Calculated properties

optB86b-vdW predicts that a bilayer of MoSSe (Se-Mo-S from the bottom) on MoSSe (S-Mo-Se from the bottom) in AbA AbA stacking (under a vertical pressure of 1 GPa, sites lettered from the bottom, anions in capitals) (remark: not checked against measurements; sensitive to the choice of valence shells) has a stacking energy (enthalpy) relative to AbA BcB of 98.27 meV per unit cell and a spacing of the atomic planes bounding the van der Waals gap of 3.663 Å. ωB97X-D3(BJ) gives the exchange reaction MoH2(O)Cl2(g) + SiH4(g) → MoH3(O)Cl(g) + SiH3Cl(g) a newly formed Si–Cl bond distance in product 2 of 2.05 Å, a Mayer bond index for the Si-Cl bond formed in the second product of 1.13 and a Hirshfeld atomic charge of Si in the second reaction product of 0.34 e. r²SCAN on HSE06 geometries gives the Fe–Si complex (Fe_Ga–Si_Ga) in monoclinic gallium oxide (charge +1, spin 5/2, on the Ga site with 4 O at a mean 1.84 Å and the Ga site with 6 O at a mean 2.00 Å, about Cs symmetry, nucleus: O with 2 Ga at 1.84 Å and 1 Fe at 1.96 Å, 1.96 Å from the atom with the most spin) a ¹⁷O nuclear quadrupole coupling e²Qq/h of 5.55 MHz and a local spin population from Voronoi analysis of 0.133 electrons. binary-encounter-Bethe (BEB) theory on G0W0 levels//ωB97X-D3(BJ) gives gaseous BH3(OH2) (name: aquatrihydridoboron) (remark: not checked against measurements) a total EI cross section (100 eV) of 5.72 Å², a total EI cross section (200 eV) of 4.54 Å², a total EI cross section (500 eV) of 2.67 Å² and a total EI cross section (1000 eV) of 1.62 Å². r²SCAN with HSE06 band edges + a polaron self-interaction correction predicts that substitutional Bi on the Zn site in zinc selenide (under the most favourable growth conditions for the dopant, Δμ_Bi = 0 eV and Δμ_Zn = -0.99 eV relative to the elemental phases) (remark: not converged with the cell's size; not checked against measurements) has a charge-state 0 formation energy (EF at the VB maximum) of 2.03 eV. RPBE//r²SCAN+rVV10 predicts that the reaction H2Se(g) → SeH* + H* (dissociative adsorption; SeH goes to the Si adatom and H to the Si rest atom) at an adatom and the nearest rest atom (bare Si and bare Si) on clean Si(111)-2×2 adatom surface (slab model with a 1.54 nm² lateral cell) (remark: not checked against measurements) has a product energy referenced to the separated reactants of -1.97 eV. LAK on r²SCAN geometries gives an O atom (bonded to 4 Zn; 2.66 Å from the defect) at an O vacancy holding one H (charge -1; as H on metal; the missing O was bonded to 1 In and 2 Zn; nearest metals Zn at 1.6 Å, Zn at 1.8 Å, In at 1.8 Å, In at 2.8 Å and Zn at 2.8 Å) in a-InGaZnO (In:Ga:Zn = 1:1:4) (remark: such values missed their lab check; a learned potential made the glass; metals trap two of the electrons, and in HSE06 such forms are almost never as stable as charge +1) a nuclear quadrupole coupling constant C_Q of ¹⁷O of 1.94 MHz. PBEsol gives the band of the Si-O stretch of O bonded to Si and Zr (one mode per cell) at the reacting site before the step Zr-O-H* + Hf(NMe2)4 → Zr-O-Hf(NMe2)3* + HNMe2 (earlier: ZrCl4 binds at O-H and loses Cl as HCl, then H2O replaces the grafted group's Cl with OH, releasing HCl (three times)) on α-cristobalite SiO2(101) surface with 4.9 single silanol groups per nm² (computational cell 1.6 nm² in area) (remark: not checked against measurements) an infrared intensity I⊥ (per cell, field perpendicular to the surface plane) of 300 km/mol.